{"formula": "FeSe2", "sg": "P-3m1", "case": "(0001) surface", "xc": "r2SCAN+rVV10", "work function Φ [eV]": 5.40}
{"formula": "trigonal AlCr₂Ru₃", "sg": "P3̄m1", "case": "(011̄4) surface plane", "xc": "r2SCAN", "work function Φ [eV]": 4.33}
{"formula": "m-B₃Ni₄", "case": "(110) surface plane, spin-unpolarized", "xc": "r2SCAN", "work function Φ [eV]": 4.99}
{"formula": "Mn3N4", "sg": "P-3m1", "case": "(0001) surface", "xc": "r2SCAN+rVV10", "work function Φ [eV]": 5.17}
{"formula": "cubic CoRe₃", "sg": "Pm3̄n", "case": "(210) surface plane, spin-unpolarized", "xc": "PBEsol", "work function Φ [eV]": 5.00}
{"formula": "tetragonal Re₃W", "sg": "P4₂/mmc", "case": "(210) surface plane", "xc": "r2SCAN", "work function Φ [eV]": 4.81}
{"formula": "tetragonal In₃Li₃Sn₅", "sg": "P4̄2m", "case": "(100) surface plane", "xc": "r2SCAN+rVV10", "work function Φ [eV]": 4.50}
{"formula": "tetragonal AgNi₂Pd₄", "sg": "I4/mmm", "case": "(105) surface plane", "xc": "r2SCAN", "work function Φ [eV]": 4.67}